First-principles data

According to optB88-vdW//r2SCAN+rVV10, the reaction [C6H6N]* + Hf(NO3)4 → NO3* + [C6H6N]Hf(NO3)3 at a full inhibitor layer of aniline (bound by aniline + OH* → C6H6N* + H2O; 4.2 per nm²) on a-HfO2 slab with 6.7 surface OH per nm² (supercell area of 1.19 nm²) (remark: not checked against measurements; from a constrained structure, not a true saddle; one patch of a glass that a learned potential made; the true top may be higher) has a transition-state energy (relative to the separated reactants) of 0.76 eV.